Simulation summary

r2SCAN predicts that BaRuZn₃ (No. 74) has an ω_p of 2.85 eV, a Fermi velocity v_F (rms) of 4.58 ×10⁵ m/s, a ρ_0 × λ of 29.6 ×10⁻¹⁶ Ω m², a ħω_p,min of 2.55 eV, a highest plasma frequency ω_p in any direction of 3.08 eV and a product of bulk resistivity and mean free path (ρ_0λ) along the optimal axis of 25.0 ×10⁻¹⁶ Ω m².

r²SCAN+U gives BaSr₄Mo₅O₁₅ (No. 123) a largest sphere-integrated spin magnetic moment of 1.27 Bohr magnetons.

r2SCAN predicts that ZnGaAlO₄ (No. 74) has an electron effective mass of 0.32 mₑ.

r²SCAN+rVV10 predicts that Rb₅PdAs₂ (No. 194) has a Pd–As nearest-neighbor distance of 2.43 Å, a Rb–Pd nearest-neighbor distance of 3.40 Å and a Rb–As nearest-neighbor distance of 3.44 Å.

r²SCAN+rVV10 predicts that Ba2Y3Te6 (C2/m) has a mean Bader charge on barium atoms of 1.35 e, a mean Bader charge on yttrium atoms of 1.82 e and a mean Bader charge on tellurium atoms of -1.36 e.

r2SCAN gives TaPdPt6 (P4/mmm) a size of the Pd NMR quadrupolar coupling C_Q of 25.5 MHz and a highest-frequency Pd NQR line of 7.66 MHz.

r2SCAN predicts that Zr₄Fe₅Al (No. 123) has a local magnetic moment on Al of -0.10 Bohr magnetons.

r2SCAN predicts that the 119Sn Mössbauer spectrum of ZrRuSn (P-62m) has an isomer shift (IS) at the Sn site relative to CaSnO₃ or SnO₂ of 1.54 mm/s, a Sn Mössbauer ΔE_Q of -1.36 mm/s, an electric field gradient V_zz at Sn of 16.3 ×10²¹ V/m² and a quadrupole asymmetry parameter for tin of 0.13.

r²SCAN+U shifted to the HSE06 gap predicts that CsCoVF₆ (No. 2) has a principal index of refraction at λ = 589 nm with vibration direction 59° from c of 1.50, a principal index of refraction at λ = 589 nm with vibration direction 43° from c of 1.53 and a real part of the refractive index at 589 nm with the electric field 3° off the a axis of 1.54.

r²SCAN+rVV10 gives Sb₂XeF₁₆ (No. 2) an electric field gradient V_zz at Xe of -59.9 ×10²¹ V/m², a quadrupole asymmetry parameter for xenon of 0.02, a size of the Xe NMR quadrupolar coupling C_Q of 165 MHz and a highest-frequency Xe NQR line of 82.6 MHz.

r2SCAN predicts that Cu₂HfAl (No. 194) has a mean Bader basin volume V_Bader of Cu of 17.8 Å³, a mean Bader basin volume V_Bader of Hf of 14.3 Å³ and a mean Bader basin volume V_Bader of Al of 9.8 Å³.

r2SCAN gives Sr3In4Ge4 (Immm) an interband ε_2 at 0.5 eV of 44, an interband ε_2 at 0.75 eV of 43, an interband ε_2 at 1 eV of 39, an interband ε_2 at 1.25 eV of 38, an interband ε_2 at 1.5 eV of 34 and an interband ε_2 at 2 eV of 24.

HSE06 gives CrSnF4 (C2/c) a largest absolute integrated magnetization in any Cr atomic sphere of 3.15 Bohr magnetons.

r2SCAN predicts that luzonite Ga₃AlAs₄ (No. 215) has a VB1–VB2 splitting of 0.00 eV.

r²SCAN+rVV10 predicts that C₁₁H₁₂O₅N₂ (No. 1) has a hole effective mass at 9° from the c* axis of 6.0 mₑ, a hole effective mass m_h* at 6° from [010] of 12 mₑ and a hole effective mass at 6 degrees from the direction perpendicular to the bc plane of 17 mₑ.

r2SCAN predicts that Ca₂CuIn₈ (No. 123) has a ρλ figure of merit along the worst transport axis of 16.4 ×10⁻¹⁶ Ω m².